Formula	Case	Functional	Remark	Initial-state contribution to the Zn 1s binding energy shift from the average over Zn atoms in the defect-free film [eV]	Initial-state Zn 1s core-level binding energy shift relative to the same atom in the defect-free structure [eV]
amorphous mixed oxide of indium, gallium and zinc in the atomic proportions 1:3:2	Zn atom (bonded to 4 O; 2.89 Å from the defect) at interstitial H (charge +1; as a hydroxyl; nearest metals Ga at 2.3 Å, Ga at 2.4 Å, Zn at 2.5 Å, Zn at 2.9 Å and Ga at 3.1 Å)	r2SCAN	not checked against measurements; a learned potential made the glass; includes a lasting rearrangement of the glass; without the cell's charged background, about 0.2 eV higher per unit of positive charge; with the core hole its sign may differ	0.00	0.11
amorphous mixed oxide of indium, gallium and zinc in the atomic proportions 1:2:1	Zn atom (bonded to 4 O and 1 H; to 4 O without the defect; 2.09 Å from the defect) at interstitial H (charge -1; as H on metal; nearest metals Ga at 1.6 Å, Zn at 2.1 Å, In at 2.8 Å, Zn at 3.0 Å and Zn at 3.2 Å)	r2SCAN	not checked against measurements; a learned potential made the glass; usually not the lowest form at this charge; without the cell's charged background, about 0.2 eV higher per unit of positive charge; with the core hole its sign may differ	0.14	-0.08
amorphous oxide of In and Zn in the atomic ratio 1:2	Zn atom (neighbours O at 1.94, 1.97, 2.08 and 2.22 Å; H at 1.75 Å; nearest metal Zn at 2.81 Å; 1.75 Å from the defect) at interstitial H (charge -1; as H on metal; nearest metals Zn at 1.8 Å, In at 2.0 Å, In at 2.1 Å, Zn at 2.9 Å and Zn at 2.9 Å)	r2SCAN	not checked against measurements; a learned potential made the glass; usually not the lowest form at this charge; includes a lasting rearrangement of the glass; without the cell's charged background, about 0.2 eV higher per unit of positive charge; with the core hole its sign may differ	0.24	0.49
amorphous oxide of In and Zn in the atomic ratio 2:1	Zn atom (bonded to 4 O; 3.99 Å from the defect) at an O vacancy (charge 0; the missing O was bonded to 4 In; nearest metals In at 1.4 Å, In at 2.0 Å, In at 2.4 Å, In at 2.8 Å and Zn at 3.7 Å)	r2SCAN	not checked against measurements; a learned potential made the glass; with the core hole its sign may differ	0.18	0.01
amorphous mixed oxide of indium, gallium and zinc in the atomic proportions 2:1:3	Zn atom (bonded to 4 O; 3.53 Å from the defect) (the lower in shift of 2 such) at an O vacancy (charge 0; the missing O was bonded to 3 In; nearest metals In at 1.9 Å, In at 2.0 Å, In at 2.6 Å, Ga at 2.7 Å and Ga at 3.2 Å)	r2SCAN	not checked against measurements; a learned potential made the glass; with the core hole its sign may differ	-0.27	0.00
amorphous Ga-Zn oxide (Ga:Zn = 2:1)	Zn atom (bonded to 4 O; 3.43 Å from the defect) at an O vacancy holding two H (charge 0; as two H on metals; the missing O was bonded to 2 Ga and 2 Zn; nearest metals Zn at 1.7 Å, Ga at 2.0 Å, Ga at 2.2 Å, Zn at 2.4 Å and Zn at 3.5 Å)	r2SCAN	not checked against measurements; a learned potential made the glass; with the core hole its sign may differ	0.10	0.08
amorphous mixed oxide of indium, gallium and zinc in the atomic proportions 4:2:3	Zn atom (with a share of the trapped electrons; neighbours O at 1.86, 2.00 and 2.21 Å; nearest metal In at 2.60 Å; 1.64 Å from the defect) at an O vacancy with one H 3.7 Å away (charge -1; as H on metal; the missing O was bonded to 1 In, 1 Ga and 2 Zn; the metals nearest to the vacant site are Zn at 1.6 Å, In at 2.0 Å, In at 2.2 Å, Zn at 2.3 Å and Ga at 3.0 Å)	r2SCAN	not checked against measurements; a learned potential made the glass; it may ionize in a larger cell; metals trap two of the electrons, and in HSE06 such forms are almost never as stable as charge +1; without the cell's charged background, about 0.2 eV higher per unit of positive charge; with the core hole its sign may differ	0.99	0.91
amorphous mixed oxide of indium, gallium and zinc in the atomic proportions 2:3:1	Zn atom (bonded to 4 O; 3.20 Å from the defect) at an O vacancy with one H 2.5 Å away (charge -1; as H on metal; the missing O was bonded to 2 Ga and 1 Zn; the metals nearest to the vacant site are Ga at 1.4 Å, Zn at 1.6 Å, Ga at 2.9 Å, Ga at 3.4 Å and Zn at 3.4 Å)	r2SCAN	not checked against measurements; a learned potential made the glass; metals trap two of the electrons, and in HSE06 such forms are almost never as stable as charge +1; without the cell's charged background, about 0.2 eV higher per unit of positive charge; with the core hole its sign may differ	0.66	0.45
amorphous In-Zn oxide (In:Zn = 1:5)	Zn atom (bonded to 4 O; 3.86 Å from the defect) at an O vacancy (charge +2; the missing O was bonded to 4 Zn; nearest metals Zn at 1.9 Å, Zn at 2.0 Å, Zn at 2.1 Å, Zn at 2.9 Å and Zn at 3.3 Å)	r2SCAN	not checked against measurements; a learned potential made the glass; without the cell's charged background, about 0.2 eV higher per unit of positive charge; with the core hole its sign may differ	0.14	0.31
amorphous mixed oxide of indium, gallium and zinc in the atomic proportions 2:1:1	Zn atom (bonded to 3 O; to 4 O without the defect; 2.38 Å from the defect) at an O vacancy (charge 0; the missing O was bonded to 1 In, 2 Ga and 1 Zn; nearest metals Ga at 1.6 Å, Ga at 1.6 Å, In at 2.2 Å, Zn at 2.4 Å and In at 3.7 Å)	r2SCAN	not checked against measurements; a learned potential made the glass; with the core hole its sign may differ	0.78	0.45
amorphous Ga-Zn oxide (Ga:Zn = 1:5)	Zn atom (bonded to 5 O; to 4 O without the defect; 2.51 Å from the defect) at interstitial H (charge +1; as a hydroxyl; nearest metals Zn at 2.4 Å, Zn at 2.4 Å, Zn at 2.5 Å, Zn at 2.5 Å and Zn at 2.7 Å)	r2SCAN	not checked against measurements; a learned potential made the glass; without the cell's charged background, about 0.2 eV higher per unit of positive charge; with the core hole its sign may differ	0.22	0.19
amorphous oxide of In and Zn in the atomic ratio 1:1	Zn atom (bonded to 4 O; 3.69 Å from the defect) at an O vacancy with one H 2.2 Å away (charge -1; as H on metal; the missing O was bonded to 2 In and 1 Zn; the metals nearest to the vacant site are In at 1.6 Å, In at 1.8 Å, Zn at 2.3 Å, In at 3.2 Å and In at 3.3 Å)	r2SCAN	not checked against measurements; a learned potential made the glass; the structure isn't a minimum in HSE06; it may ionize in a larger cell; metals trap two of the electrons, and in HSE06 such forms are almost never as stable as charge +1; without the cell's charged background, about 0.2 eV higher per unit of positive charge; with the core hole its sign may differ	0.07	0.11
amorphous oxide of In and Zn in the atomic ratio 1:3	Zn atom (bonded to 3 O and 1 H; to 4 O without the defect; 1.68 Å from the defect) at an O vacancy with one H 3.7 Å away (charge -1; as H on metal; the missing O was bonded to 4 Zn; the metals nearest to the vacant site are Zn at 1.3 Å, Zn at 1.7 Å, Zn at 1.7 Å, Zn at 2.8 Å and In at 3.3 Å)	r2SCAN	not checked against measurements; a learned potential made the glass; it may ionize in a larger cell; metals trap two of the electrons, and in HSE06 such forms are almost never as stable as charge +1; includes a lasting rearrangement of the glass; without the cell's charged background, about 0.2 eV higher per unit of positive charge; with the core hole its sign may differ	0.21	0.35
amorphous mixed oxide of indium, gallium and zinc in the atomic proportions 5:1:6	Zn atom (bonded to 4 O; 2.65 Å from the defect) at an O vacancy with one H 2.1 Å away (charge -1; as H on metal; the missing O was bonded to 2 In and 2 Zn; the metals nearest to the vacant site are In at 1.4 Å, Zn at 2.2 Å, Zn at 2.6 Å, Zn at 2.7 Å and In at 2.7 Å)	r2SCAN	not checked against measurements; a learned potential made the glass; the structure isn't a minimum in HSE06; it may ionize in a larger cell; metals trap two of the electrons, and in HSE06 such forms are almost never as stable as charge +1; without the cell's charged background, about 0.2 eV higher per unit of positive charge; with the core hole its sign may differ	0.11	0.22
amorphous mixed oxide of indium, gallium and zinc in the atomic proportions 1:3:6	Zn atom (bonded to 4 O; 3.34 Å from the defect) at an O vacancy (charge +2; the missing O was bonded to 1 Ga and 2 Zn; nearest metals Zn at 2.3 Å, Zn at 2.4 Å, Zn at 2.9 Å, Ga at 3.0 Å and Ga at 3.1 Å)	r2SCAN	not checked against measurements; a learned potential made the glass; includes a lasting rearrangement of the glass; without the cell's charged background, about 0.2 eV higher per unit of positive charge; with the core hole its sign may differ	-0.39	-0.27
amorphous In-Ga-Zn oxide (In:Ga:Zn = 1:1:4)	Zn atom (bonded to 4 O; 3.92 Å from the defect) at an O vacancy (charge +2; the missing O was bonded to 1 Ga and 3 Zn; nearest metals Ga at 1.8 Å, Zn at 2.0 Å, Zn at 2.3 Å, Zn at 2.5 Å and Ga at 2.9 Å)	r2SCAN	not checked against measurements; a learned potential made the glass; without the cell's charged background, about 0.2 eV higher per unit of positive charge; with the core hole its sign may differ	0.49	0.58
amorphous oxide of Ga and Zn in the atomic ratio 5:1	Zn atom (bonded to 4 O; 3.55 Å from the defect) at an O vacancy (charge 0; the missing O was bonded to 3 Ga; nearest metals Ga at 1.5 Å, Ga at 1.6 Å, Ga at 2.2 Å, Ga at 3.1 Å and Zn at 3.5 Å)	r2SCAN	not checked against measurements; a learned potential made the glass; with the core hole its sign may differ	0.28	-0.12
amorphous oxide of Ga and Zn in the atomic ratio 1:1	Zn atom (neighbours O at 1.95, 1.99, 2.00 and 2.24 Å; nearest metal Zn at 2.76 Å; 3.96 Å from the defect) at an O vacancy (charge +2; the missing O was bonded to 2 Ga and 2 Zn; nearest metals Ga at 1.9 Å, Zn at 2.2 Å, Zn at 2.3 Å, Ga at 3.3 Å and Zn at 3.6 Å)	r2SCAN	not checked against measurements; a learned potential made the glass; includes a lasting rearrangement of the glass; without the cell's charged background, about 0.2 eV higher per unit of positive charge; with the core hole its sign may differ	0.96	0.69
amorphous oxide of Ga and Zn in the atomic ratio 1:2	Zn atom (bonded to 4 O; 3.61 Å from the defect) at an O vacancy (charge 0; the missing O was bonded to 1 Ga and 3 Zn; nearest metals Ga at 1.4 Å, Zn at 2.0 Å, Zn at 2.4 Å, Zn at 2.5 Å and Ga at 3.4 Å)	r2SCAN	not checked against measurements; a learned potential made the glass; includes a lasting rearrangement of the glass; with the core hole its sign may differ	0.12	-0.18
amorphous mixed oxide of indium, gallium and zinc in the atomic proportions 2:1:2	Zn atom (bonded to 4 O; 3.65 Å from the defect) at an O vacancy (charge +2; the missing O was bonded to 2 In and 1 Ga; nearest metals Ga at 2.0 Å, In at 2.4 Å, In at 2.4 Å, Zn at 3.1 Å and Ga at 3.3 Å)	r2SCAN	not checked against measurements; a learned potential made the glass; without the cell's charged background, about 0.2 eV higher per unit of positive charge; with the core hole its sign may differ	0.29	0.09